C at the Σ9 (114)[1-10] symmetric tilt boundary in body-centred cubic Mo, interstitial dopant, areal concentration 1.19×10¹⁸ m⁻² by LAK + Landauer transport (remark: the same calculation in r2SCAN missed its lab check on pure metals' clean boundaries) → additional specific resistance due to the solute -0.021 fΩ m², Sharvin-corrected specific resistance 0.935 fΩ m², mean electron reflection probability 52.6 %, specific Landauer conductance (per unit area) 0.5622 ×10¹⁵ S/m²
S substituting for Ni at the Σ3 (111)[1-10] symmetric tilt grain boundary in CsCl-type NiAl, number of solute atoms per unit GB area = 1.76 nm⁻² by LAK + Landauer transport (remark: the same calculation in r2SCAN missed its lab check on pure metals' clean boundaries; may not be converged) → additional specific resistance due to the solute 0.476 fΩ m², Sharvin-corrected specific resistance 1.19 fΩ m², mean electron reflection probability 56.3 %, specific Landauer conductance (per unit area) 0.4715 ×10¹⁵ S/m²
O interstitial at the asymmetric 77° (9 -5 -4 -3)/(-3 8 -5 -7) grain boundary in hcp Ru, stability rank 1 (of 116 sites, from the most stable down) by ML interatomic potential, 1.09 solute atoms per nm² of area by LAK + Landauer transport (remark: the same calculation in r2SCAN missed its lab check on pure metals' clean boundaries) → additional specific resistance due to the solute 0.040 fΩ m², Sharvin-corrected specific resistance 0.752 fΩ m², mean electron reflectivity seen from the (9 -5 -4 -3) grain 52.7 %, mean electron reflectivity seen from the (-3 8 -5 -7) grain 56.3 %, specific Landauer conductance (per unit area) 0.7249 ×10¹⁵ S/m²
Al at the Σ13 (431)[-111] symmetric tilt grain boundary in fcc Cu, substituting for Cu, 3.07 solute atoms per nm² by r²SCAN + Landauer transport (remark: this method missed its lab check on pure metals' clean boundaries; may not be converged) → additional specific resistance due to the solute 0.042 fΩ m², Sharvin-corrected specific resistance 0.183 fΩ m², mean electron reflection probability 17.5 %, specific Landauer conductance (per unit area) 0.9545 ×10¹⁵ S/m²
Al-site Sn in the Σ5 (310)/[001] symmetric tilt GB of RuAl with the CsCl structure, number of solute atoms per unit GB area = 1.18 nm⁻² by r²SCAN + Landauer transport (remark: this method missed its lab check on pure metals' clean boundaries; may not be converged) → additional specific resistance due to the solute 0.080 fΩ m², Sharvin-corrected specific resistance 2.48 fΩ m², mean electron reflection probability 76.4 %, specific Landauer conductance (per unit area) 0.3084 ×10¹⁵ S/m²
Sn at the Σ5 [001] symmetric tilt grain boundary with (210) boundary plane in fcc Rh, replacing Rh, 3.1 solute atoms per nm² by PBEsol + Landauer transport (remark: the same calculation in r2SCAN missed its lab check on pure metals' clean boundaries; may not be converged) → additional specific resistance due to the solute 0.152 fΩ m², Sharvin-corrected specific resistance 0.469 fΩ m², mean electron reflection probability 52.4 %, specific Landauer conductance (per unit area) 1.116 ×10¹⁵ S/m²
S replacing Ti at the (131) twin boundary of C54-type TiSi2, 2.74 solute atoms per nm², with a the shortest axis and c the longest by LAK + Landauer transport (remark: the same calculation in r2SCAN missed its lab check on pure metals' clean boundaries; the solute changed the boundary's structure; may not be converged) → additional specific resistance due to the solute 0.16 fΩ m², Sharvin-corrected specific resistance 2.07 fΩ m², mean electron reflection probability 56.6 %, specific Landauer conductance (per unit area) 0.2729 ×10¹⁵ S/m²
C at the asymmetric 31° grain boundary (-5 -3 4)/(-3 2 1) in θ-CuAl2, energetically lowest configuration sampled, 5.44 solute atoms per square nanometre by r²SCAN + Landauer transport (remark: this method missed its lab check on pure metals' clean boundaries; the solute changed the boundary's structure; a lower structure may exist) → additional specific resistance due to the solute 0.367 fΩ m², Sharvin-corrected specific resistance 1.37 fΩ m², mean electron reflectivity seen from the (-5 -3 4) grain 57.1 %, mean electron reflectivity seen from the (-3 2 1) grain 55.7 %, specific Landauer conductance (per unit area) 0.4129 ×10¹⁵ S/m²
Mg at the Σ11 STGB (boundary plane (113), tilt axis [1-10]) in fcc Ir, replacing Ir, 2.72 solute atoms per nm² by PBEsol with spin–orbit coupling + Landauer transport (remark: the same calculation in r2SCAN missed its lab check on pure metals' clean boundaries; may not be converged) → additional specific resistance due to the solute 0.295 fΩ m², Sharvin-corrected specific resistance 0.623 fΩ m², mean electron reflection probability 54.7 %, specific Landauer conductance (per unit area) 0.8777 ×10¹⁵ S/m²
Σ5 (310)[001] symmetric tilt grain boundary of Cu3Au-type Al3Sc with substitutional Ti on Al sites, number of solute atoms per unit GB area = 0.95 nm⁻² by LDA + Landauer transport (remark: the same calculation in r2SCAN missed its lab check on pure metals' clean boundaries; what a magnetic solute adds depends strongly on the functional; the functionals differ on the solute's moment; may not be converged; its magnetic state is unsure) → additional specific resistance due to the solute 0.12 fΩ m², Sharvin-corrected specific resistance 1.88 fΩ m², mean electron reflection probability 52.2 %, specific Landauer conductance (per unit area) 0.2773 ×10¹⁵ S/m²
interstitial C at the asymmetric 52.2° grain boundary (3 -4 0)/(2 -11 10) (Σ75) in bcc W, site ranked 43 of 135 from the most stable by a learned potential, 0.66 solute atoms per nm² by PBEsol + Landauer transport (remark: the same calculation in r2SCAN missed its lab check on pure metals' clean boundaries) → additional specific resistance due to the solute 0.040 fΩ m², Sharvin-corrected specific resistance 1.52 fΩ m², mean electron reflectivity seen from the (3 -4 0) grain 57.2 %, mean electron reflectivity seen from the (2 -11 10) grain 57.8 %, specific Landauer conductance (per unit area) 0.3792 ×10¹⁵ S/m²
Ti impurity in a Σ3 [1-10](112) symmetric tilt boundary of FCC Al, replacing Al, 1.28 solute atoms per nm² by r²SCAN + Landauer transport (remark: this method missed its lab check on pure metals' clean boundaries; the solute changed the boundary's structure; may not be converged) → additional specific resistance due to the solute 0.142 fΩ m², Sharvin-corrected specific resistance 0.481 fΩ m², mean electron reflection probability 40.5 %, specific Landauer conductance (per unit area) 0.8428 ×10¹⁵ S/m²
Mo_Co substitution at the Σ11 (113)[1-10] STGB in CaF2-type CoSi2, number of solute atoms per unit GB area = 2.13 nm⁻² by r²SCAN + Landauer transport (remark: this method missed its lab check on pure metals' clean boundaries; may not be converged) → additional specific resistance due to the solute -0.080 fΩ m², Sharvin-corrected specific resistance 1.91 fΩ m², mean electron reflection probability 60.5 %, specific Landauer conductance (per unit area) 0.3169 ×10¹⁵ S/m²
Ni substituting for Si at the asymmetric 104° grain boundary (2 -3 5)/(-1 0 -1) in MnP-type NiSi, 1.58 antisites per square nanometer, most stable of the structures examined by r²SCAN + Landauer transport (remark: this method missed its lab check on pure metals' clean boundaries; includes any change in the boundary's own structure; may depend on the cell's size; may not be converged) → additional specific resistance due to the solute 0.004 fΩ m²